DFT results

At the r2SCAN + spin-orbit coupling level, p-type conduction in cubic Cu₆SnWS₈ [F4̄3m] (remark: The undoped crystal's own electrons and holes change the coefficient by 10 μV/K or more up to 10¹⁸ per cm³ at 600 K and up to 10¹⁹ at 900 K, and the second set's often at heavier doping and lower temperature too. Those values hang on the gap, and on giving electrons and holes the same relaxation time. r2SCAN usually makes a gap too narrow. HSE06 gives these bands a gap of 1.60 eV) shows a Seebeck coefficient S at T = 300 K and doping concentration 1e+18 cm⁻³ of 623 uV/K, a Seebeck coefficient S at T = 300 K and doping concentration 1e+19 cm⁻³ of 426 uV/K, a Seebeck coefficient S at T = 300 K and doping concentration 1e+20 cm⁻³ of 240 uV/K and a Seebeck coefficient S at T = 300 K and doping concentration 1e+21 cm⁻³ of 86 uV/K.
According to r2SCAN meta-GGA, SrGaSbO [P63mc] (at 300 K) has a median heat-carrier speed in the most thermally conductive direction of 1.6 km/s and a median relaxation time of heat-carrying phonons along the highest-κ direction of 16 ps.
At the r2SCAN meta-GGA level, tetragonal BaCu₂O₄ [I4₁/a] shows a 1D u_rms(Ba) at 0 K of 0.037 angstrom, a 1D u_rms(Cu) at 0 K of 0.038 angstrom and a 1D u_rms(O) at 0 K of 0.058 angstrom.
According to r2SCAN+U, triclinic V₂O₃ [P1̄] (evaluated at temperature T = 300 K) has a cubic force at classical thermal amplitudes (% of harmonic) of 15, a four-phonon scattering as a percentage of all scattering of heat-carrying phonons of 3 and a tunnelling contribution as a percentage of thermal conductivity of 2.
At the PBEsol + spin-orbit coupling level, tetragonal Ba₂Sb [I4/mmm] shows an electrical resistivity along the a axis at 300 K of 99 μΩ-cm and a resistivity ρc at T = 300 K of 1500 μΩ-cm.
According to r2SCAN meta-GGA, cubic BaCu₁₃ [Fm3̄c] has a pressure coefficient of the highest-frequency mode of 4.1 cm-1/GPa, a Grueneisen coefficient of the highest-lying vibrational mode of 1.79, a lowest mode gamma of vibrations at 50 cm-1 or higher of 0.9 and a bulk modulus of elasticity of 111 GPa.
According to r2SCAN meta-GGA, monoclinic Sr₂Mg(BO₃)₂ [C2/m] has a total (electronic + ionic) dielectric constant of 10.1.
According to HSE06 + spin-orbit coupling, p-type conduction in monoclinic SiPN₃ [P2₁] has a Seebeck coefficient S at T = 300 K and doping concentration 1e+18 cm⁻³ of 660 uV/K, a Seebeck coefficient S at T = 300 K and doping concentration 1e+19 cm⁻³ of 462 uV/K, a Seebeck coefficient S at T = 300 K and doping concentration 1e+20 cm⁻³ of 270 uV/K and a Seebeck coefficient S at T = 300 K and doping concentration 1e+21 cm⁻³ of 112 uV/K.
According to r2SCAN meta-GGA, monoclinic La₂CuP₂O [C2/m] has a 1D u_rms(La) at 298 K of 0.076 angstrom, a 1D u_rms(Cu) at 298 K of 0.095 angstrom, a 1D u_rms(P) at 298 K of 0.088 angstrom and a 1D u_rms(O) at 298 K of 0.087 angstrom.
According to r2SCAN+rVV10 and HSE06, rhombohedral KGdS₂ [R3̄m] has a total (electronic + ionic) dielectric constant of 11.1.
According to r2SCAN + spin-orbit coupling, n-type conduction in monoclinic Ca₂Zr₃O₈ [C2/m] has a Seebeck coefficient S at T = 600 K and doping concentration 1e+18 cm⁻³ of -630 uV/K, a Seebeck coefficient S at T = 600 K and doping concentration 1e+19 cm⁻³ of -432 uV/K, a Seebeck coefficient S at T = 600 K and doping concentration 1e+20 cm⁻³ of -241 uV/K and a Seebeck coefficient S at T = 600 K and doping concentration 1e+21 cm⁻³ of -93 uV/K.
According to r2SCAN+U, Ag2NiF4 [Pbam] (at 300 K) has a median phonon MFP for thermal transport of 2.5 nm, a median group speed of heat-conducting phonon modes of 1.6 km/s and a median phonon scattering time for heat-carrying modes of 1.7 ps.
According to r2SCAN meta-GGA, orthorhombic Hf₃AlN [Cmcm] (evaluated at temperature T = 600 K) (remark: metallic, and in good metals electrons carry most of the heat; by r2SCAN, their part is 24 W/(m K) at 300 K; the lattice part leaves out scattering by electrons, so may be too high) has a phonon thermal conductivity of 8.8 W/(m·K), a phonon thermal conductivity of the isotopically pure crystal of 9.0 W/(m·K), a κph with boundary scattering for 100 nm grains of 6.1 W/(m·K), a thermal diffusivity due to phonons of 3.7 mm²/s, a volumetric heat capacity at constant volume of 2.40 MJ/(m³ K) and a heat-capacity-weighted anharmonic linewidth (% of frequency) of 0.78.
According to r2SCAN + spin-orbit coupling, electrons in Mg2TeS [I-42d] has a Seebeck coefficient S at T = 600 K and doping concentration 1e+18 cm⁻³ of -532 uV/K, a Seebeck coefficient S at T = 600 K and doping concentration 1e+19 cm⁻³ of -341 uV/K, a Seebeck coefficient S at T = 600 K and doping concentration 1e+20 cm⁻³ of -177 uV/K and a Seebeck coefficient S at T = 600 K and doping concentration 1e+21 cm⁻³ of -55 uV/K.
According to r2SCAN+U, orthorhombic CaV₂O₄ [C222₁] has a linear strain along a (%) per 1% increase in volume of 0.33, a Δb/b (%) per 1% ΔV/V of 0.36 and a percent c-axis strain at 1% volumetric strain of 0.31.
At the HSE06 + spin-orbit coupling level, holes in CuGaTeS [Cc] shows a Seebeck coefficient S at T = 600 K and doping concentration 1e+18 cm⁻³ of 572 uV/K, a Seebeck coefficient S at T = 600 K and doping concentration 1e+19 cm⁻³ of 378 uV/K, a Seebeck coefficient S at T = 600 K and doping concentration 1e+20 cm⁻³ of 214 uV/K and a Seebeck coefficient S at T = 600 K and doping concentration 1e+21 cm⁻³ of 104 uV/K.
At the r2SCAN+U level, monoclinic ZnNiScO₄ [C2/c] (evaluated at temperature T = 600 K) shows a κL ∥ a (within one 100 nm grain) of 5.2 W/(m·K), a b-axis lattice thermal conductivity of a single 100 nm grain of 4.6 W/(m·K) and a phonon thermal conductivity in the c direction inside one 100 nm grain of 4.0 W/(m·K).
At the r2SCAN meta-GGA level, ilmenite-type MgGeO₃ [R3̄] shows a 1D u_rms(Mg) at 298 K of 0.068 angstrom, a 1D u_rms(Ge) at 298 K of 0.053 angstrom and a 1D u_rms(O) at 298 K of 0.064 angstrom.
At the r2SCAN+rVV10 and r2SCAN level, triclinic MgGaAlTe₃Se [P1] (remark: signs depend on the cell's orientation) shows a piezoelectric polarisation per unit strain, e21 of 0.02 C/m², a piezoelectric polarisation per unit strain, e22 of -0.03 C/m², a piezoelectric polarisation per unit strain, e23 of -0.01 C/m², a piezoelectric polarisation per unit strain, e24 of 0.02 C/m², a piezoelectric polarisation per unit strain, e25 of 0.09 C/m² and a piezoelectric polarisation per unit strain, e26 of 0.00 C/m².
At the r2SCAN+rVV10 level, orthorhombic Rb₂Se₃ [Cmc2₁] (evaluated at temperature T = 300 K) shows a 50% thermal conductivity accumulation frequency of 27 1/cm and a 90% thermal conductivity accumulation frequency of 62 1/cm.
According to r2SCAN + spin-orbit coupling, tetragonal Ag₂GaAlTe₄ [I4̄] has a carrier concentration n = p in the undoped material at 600 K of 4.5e+14 cm⁻³ and a carrier concentration n = p in the undoped material at 900 K of 4e+16 cm⁻³.
According to r2SCAN+U, trigonal BaCaFe₄O₈ [P3̄1m] has an energy above the ground-state hull of 0.0 meV atom⁻¹ and a mass density of 4.48 g/cc.
At the r2SCAN meta-GGA level, rhombohedral BaPdF₆ [R3̄m] shows a volume per atom of 14.5 A^3/atom.
According to r2SCAN+U, Ca3Mg2Fe(CO3)6 [P-1] (at 300 K) has a phonon thermal conductivity of 4.5 W/(m·K), a phonon thermal conductivity of the isotopically pure crystal of 4.5 W/(m·K), a κph with boundary scattering for 100 nm grains of 3.6 W/(m·K), a thermal diffusivity due to phonons of 1.9 mm²/s, a volumetric heat capacity at constant volume of 2.40 MJ/(m³ K) and a heat-capacity-weighted anharmonic linewidth (% of frequency) of 2.1.
At the r2SCAN meta-GGA level, Cu3POSe3 [Cm] shows a volume per atom of 18.9 A^3/atom.
According to r2SCAN+rVV10, Ca6TeSe5 [C2/m] (at 300 K) has an a-axis lattice thermal conductivity of 7.9 W/(m·K), a κ_lat (b axis) of 7.5 W/(m·K) and a c-axis lattice thermal conductivity of 8.2 W/(m·K).
According to r2SCAN+rVV10, rhombohedral ScCl₃ [R3̄] (evaluated at temperature T = 600 K) has a cutoff frequency for 50% of the phonon heat transport in 100 nm grains of 51 1/cm and a cutoff frequency for 90% of the phonon heat transport in 100 nm grains of 143 1/cm.
According to r2SCAN+rVV10, orthorhombic HgZn₃Te₄ [Pmn2₁] has a 1D u_rms(Hg) at 0 K of 0.044 angstrom, a 1D u_rms(Zn) at 0 K of 0.051 angstrom and a 1D u_rms(Te) at 0 K of 0.040 angstrom.
At the r2SCAN meta-GGA level, rhombohedral Y₂CSe [R3m] shows an average self-force constant of Y of 151 N/m, an average self-force constant of C of 116 N/m and an average self-force constant of Se of 106 N/m.
According to HSE06 + spin-orbit coupling, Cu2HgSnSe2S2 [Fmm2] has a S_undoped(300 K) of -702 uV/K, a S_undoped(600 K) of -330 uV/K and a S_undoped(900 K) of -206 uV/K.
According to r2SCAN and HSE06, α-Cu(IO₃)₂ has an elastic tensor component C46 of 1.0 GPa.
At the r2SCAN meta-GGA level, rhombohedral Ba₃Ru₂IrO₉ [R3̄m] shows a volume per atom of 13.9 A^3/atom.